Calculated properties

With r2SCAN on HSE06 geometries, we obtain for a complex of a B substitutional on Al and a Be substitutional on Al (B$_\text{Al}$–Be$_\text{Al}$) in wurtzite aluminum nitride (charge 0, spin 1/2, about C1 symmetry, nucleus: Al with 4 N at 1.88 to 1.93 Å, 4.3 Å from the atom with the most spin) (remark: the isotropic part lacks core polarization) a ²⁷Al isotropic hyperfine coupling constant of 13.7 MHz and a b(²⁷Al) = (A$_{∥}$ − A$_{iso}$)/2 of 2.94 MHz.